{"compound": "Ruddlesden-Popper Sr4Ti3O10 in which potassium occupies 2 of the Sr sites and tantalum occupies 2 of the Ti sites in each 2-formula-unit cell", "system": "most stable ordering found, fully relaxed to zero stress, space group C2, a ≤ b in the undistorted Ruddlesden-Popper cell", "method": "GGA-PBEsol", "remark": "not checked against measurements; the Ruddlesden-Popper cell can't hold tilts that may lower it; includes local shifts around the defects", "average polar displacement of Ti along a [angstrom]": 0.000, "mean Ti polar displacement along the b axis [angstrom]": 0.000, "site-averaged Ti polar displacement δc [angstrom]": 0.033}
{"compound": "rutile TiO2 with 4 Ti replaced by Sb, plus 1 Ti vacancy, per 12 formula units", "system": "lowest arrangement found, stress-free, space group Pmm2, the ideal rutile cell's axes a ≤ b", "method": "r²SCAN+rVV10", "remark": "not checked against measurements; the rutile cell can't hold a distortion that may lower it; undoped rutile TiO2 comes out much too soft; includes local shifts around the defects", "average polar displacement of Ti along a [angstrom]": 0.000, "mean Ti polar displacement along the b axis [angstrom]": 0.000, "site-averaged Ti polar displacement δc [angstrom]": 0.040}
{"compound": "16-formula-unit anatase TiO2 cell containing 1 substitutional La_Ti and 1 interstitial Li_i", "system": "relaxed to zero stress, lowest-energy configuration sampled, SG P1, axes as in ideal anatase, a ≤ b", "method": "r²SCAN+rVV10", "remark": "not checked against measurements; includes local shifts around the defects", "average polar displacement of Ti along a [angstrom]": 0.013, "mean Ti polar displacement along the b axis [angstrom]": 0.012, "site-averaged Ti polar displacement δc [angstrom]": 0.001}